DFT results

HSE06 on r2SCAN geometries gives a Zn atom (neighbours O at 1.88, 1.90, 2.14 and 2.16 Å; nearest metal Ga at 2.85 Å; 5.14 Å from the defect) at an O vacancy holding one H (charge 0; as H on metal; the missing O was bonded to 3 In; nearest metals In at 2.1 Å, In at 2.2 Å, In at 2.3 Å, Ga at 3.0 Å and Zn at 3.4 Å) in amorphous indium gallium zinc oxide with an atomic ratio of In:Ga:Zn = 4:2:3 (remark: not checked against measurements; a learned potential made the glass; it may ionize in a larger cell; the isotropic part lacks core polarization; this form is never the stable one in HSE06) a ⁶⁷Zn Fermi contact coupling constant of 11.6 MHz, a smallest-magnitude ⁶⁷Zn A-tensor principal component of 10.3 MHz, a ⁶⁷Zn hyperfine tensor eigenvalue of second-largest magnitude of 11.1 MHz and a ⁶⁷Zn hyperfine tensor eigenvalue of greatest magnitude of 13.5 MHz. HSE06 on r2SCAN geometries predicts that a Zn atom (neighbours O at 1.98, 1.99, 2.06 and 2.08 Å; nearest metal Zn at 2.82 Å; 4.18 Å from the defect) at an O vacancy with one H 3.8 Å away (charge 0; as H on metal; the missing O was bonded to 2 In and 1 Zn; the metals nearest to the vacant site are Zn at 1.6 Å, Ga at 1.8 Å, Zn at 2.2 Å, Zn at 3.1 Å and In at 3.1 Å) in amorphous indium gallium zinc oxide with an atomic ratio of In:Ga:Zn = 2:1:2 (remark: not checked against measurements; a learned potential made the glass; the isotropic part lacks core polarization; this form is never the stable one in HSE06) has a ⁶⁷Zn Fermi contact coupling constant of 23.5 MHz, a smallest-magnitude ⁶⁷Zn A-tensor principal component of 22.7 MHz, a ⁶⁷Zn hyperfine tensor eigenvalue of second-largest magnitude of 22.9 MHz and a ⁶⁷Zn hyperfine tensor eigenvalue of greatest magnitude of 25.0 MHz. r2SCAN gives a Zn atom (neighbours O at 1.95, 2.01, 2.04 and 2.05 Å; nearest metal Zn at 2.78 Å; 2.26 Å from the defect) at an O vacancy with one H 2.7 Å away (charge 0; as H on metal; the missing O was bonded to 1 In and 2 Zn; the metals nearest to the vacant site are In at 1.7 Å, Zn at 2.2 Å, Zn at 2.5 Å, Zn at 2.6 Å and Zn at 3.1 Å) in amorphous In-Zn-O with In:Zn = 1:5 (remark: not checked against measurements; a learned potential made the glass; the isotropic part lacks core polarization; this form is never the stable one in HSE06) a ⁶⁷Zn Fermi contact coupling constant of -4.3 MHz, a smallest-magnitude ⁶⁷Zn A-tensor principal component of -4.0 MHz, a ⁶⁷Zn hyperfine tensor eigenvalue of second-largest magnitude of -4.1 MHz and a ⁶⁷Zn hyperfine tensor eigenvalue of greatest magnitude of -4.8 MHz. r2SCAN gives a Zn atom (neighbours O at 1.90 and 1.91 Å; H at 1.63 Å; nearest metal Ga at 2.69 Å; 1.55 Å from the defect) at an O vacancy holding one H (charge 0; as H on metal; the missing O was bonded to 1 Ga and 3 Zn; nearest metals Zn at 1.6 Å, Ga at 1.8 Å, Zn at 2.2 Å, Zn at 2.7 Å and Zn at 3.5 Å) in amorphous In-Ga-Zn oxide (In:Ga:Zn = 1:3:6) (remark: not checked against measurements; a learned potential made the glass; the isotropic part lacks core polarization; this form is never the stable one in HSE06) a ⁶⁷Zn Fermi contact coupling constant of 98.0 MHz, a smallest-magnitude ⁶⁷Zn A-tensor principal component of 85.0 MHz, a ⁶⁷Zn hyperfine tensor eigenvalue of second-largest magnitude of 89.0 MHz and a ⁶⁷Zn hyperfine tensor eigenvalue of greatest magnitude of 121 MHz.